Calculated properties

We ran r²SCAN + spin-orbit coupling on Na₆Sr₃P₄S₁₆ in #160 and found that its band gap E_g including spin-orbit coupling (r2SCAN) is 2.76 eV.

We ran HSE06 hybrid DFT on Ag₅BiO₄ in #14 and found that its calculated direct band gap is 2.62 eV, its calculated energy gap including spin-orbit interaction is 2.43 eV and its calculated SOC-corrected minimum direct gap is 2.45 eV.